1. Ru(CH₂CHCHCH₂)(CO)₃(a) → Ru(CO)₃(a) + CH₂CHCHCH₂(a) on Ru(0001) precovered with 7.5 × 10¹⁴ CO/cm², slab area 1.59 × 10⁻¹⁴ cm² per cell: optB88-vdW//rev-vdW-DF2 (remark: the same calculation in rev-vdW-DF2 missed its lab check on clean surfaces' barriers; the saddle has no imaginary mode on a rigid slab; it binds differently on the clean surface) ETS(covered) − ETS(clean), both relative to the gas phase 2.28 eV
2. reaction AlCl3* → AlCl2* + Cl* on Al-terminated θ-CuAl2(001) precovered with 2.2 acac per nm², 1.83 nm² cell, acac: acetylacetonate: r2SCAN+rVV10//rev-vdW-DF2 (remark: the same calculation in rev-vdW-DF2 missed its lab check on clean surfaces' barriers; the saddle has no imaginary mode on a rigid slab; the surface itself rearranges; counts from the reactant's rearranged layer; the top may be too high, as its layer is in a higher form than the reactant's; the clean surface's cell may differ in width) ETS(covered) − ETS(clean), both relative to the gas phase 0.04 eV
3. reaction Rh(CH2CHCHCH2)(Cp)* → Rh(Cp)* + CH2CHCHCH2* on Rh(111) precovered with 10.2 O per nm², slab area 1.57 × 10⁻¹⁴ cm² per cell: r2SCAN+rVV10//rev-vdW-DF2 (remark: the same calculation in rev-vdW-DF2 missed its lab check on clean surfaces' barriers; DFT didn't follow the whole path; the slab's lower magnetic state isn't used; the clean surface's value is doubtful; it binds differently on the clean surface) ETS(covered) − ETS(clean), both relative to the gas phase 1.85 eV
4. surface reaction SiCl₄_ad → SiCl₃_ad + Cl_ad on Si-terminated Mo₃Si(110) in the presence of 8.9 coadsorbed O per nm², slab area 1.35 × 10⁻¹⁴ cm² per cell: optB88-vdW//rev-vdW-DF2 (remark: the same calculation in rev-vdW-DF2 missed its lab check on clean surfaces' barriers; the layer has a lower arrangement that the search missed; the layer rearranges into a higher form than its reference, and a lower one may exist; the clean surface's value is doubtful) ETS(covered) − ETS(clean), both relative to the gas phase 0.90 eV
5. decomposition HCOOH* → HCO* + OH* at 1.6 (EtCp) nm⁻² precoverage on Ir(211), slab area 1.82 × 10⁻¹⁴ cm² per cell: rev-vdW-DF2 (remark: this method missed its lab check on clean surfaces' barriers; the clean surface's cell may differ in width) ETS(covered) − ETS(clean), both relative to the gas phase 0.10 eV
6. surface AlH(CH₃)₂ splitting into AlH(CH₃) and CH₃, all adsorbed, on Al/Ir-terminated IrAl(110) precovered with 9.8 F per nm², slab area 1.02 × 10⁻¹⁴ cm² per cell: optB88-vdW//rev-vdW-DF2 (remark: the same calculation in rev-vdW-DF2 missed its lab check on clean surfaces' barriers; the layer has a lower arrangement that the search missed; the saddle has no imaginary mode on a rigid slab; the surface itself rearranges; the layer rearranges into a higher form than its reference, and a lower one may exist; the search may have missed a lower arrangement of the layer; may include a further rebuilding of the surface; the clean surface was searched harder than the layer; the clean surface's value is doubtful) ETS(covered) − ETS(clean), both relative to the gas phase -1.36 eV
7. reaction (CH3)2NNH2* → N(CH3)2* + NH2* on Mo(110) precovered with 1.1 PhMe per nm², slab area 1.75 × 10⁻¹⁴ cm² per cell: RPBE//rev-vdW-DF2 (remark: the clean surface's cell may differ in width) ETS(covered) − ETS(clean), both relative to the gas phase 0.24 eV
8. the reaction CH3C(O)CHC(CH2)O* → CH3C(O)CHCCH2* + O* on Si-terminated IrSi(011) (axes b < a < c) precovered with 15.3 Si per nm², 1.57 nm² cell: RPBE//rev-vdW-DF2 (remark: the barrier may be too high, as the path starts above the reactants' lowest state; the surface itself rearranges; the layer is metastable) ETS(covered) − ETS(clean), both relative to the gas phase -0.11 eV